DFT results

At the PET-MAD-S 1.6 (machine-learned potential) level, TiNbRu6 (P4/mmm) (remark: without LO-TO splitting) shows a highest zone-center phonon frequency of 230 cm-1.
According to PET-MAD-S 1.6 (machine-learned potential), GaIn4As3Sb2 (R3m) (remark: without LO-TO splitting) has a highest zone-center phonon frequency of 247 cm-1.
According to HSE06 hybrid DFT, ordered SnS<sub>0.2</sub>Se<sub>0.8</sub> (#139) (remark: without LO-TO splitting) has a highest zone-center phonon frequency of 179 cm-1.
According to HISS, Ga<sub>2</sub>Cu<sub>2</sub>Se<sub>3</sub>S (#5) (at 4 GPa) (remark: without LO-TO splitting) has a highest zone-center phonon frequency of 377 cm-1.